Computed values

formula  symmetry  system  method  remark  result
chalcopyrite CuGaS2  I-42d  Bi substituting for S, 1 in 16  DFT-LDA  doubtful: it includes the strain energy of another functional's geometry  substitution energy 2.97 eV
2H delafossite CuAlO2  -  Pb_Al, 12.5% Pb-doped  DFT (PBEsol)  doubtful  net spin moment of the cell 0.123 μB; largest spin moment on one atom 0.016 μB
In4NAs2Sb  R3m  neutral In-on-As antisite (site 1 of 2), 32-atom cell, from the pure elements  DFT-LDA  doubtful: it includes the strain energy of another functional's geometry  formation energy 1.53 eV
monoclinic Al4 Co1 Cu2  C2/m, No. 12  (110) slab, 7.9-Å-thick slab  DFT-LDA  -  work function 4.42 eV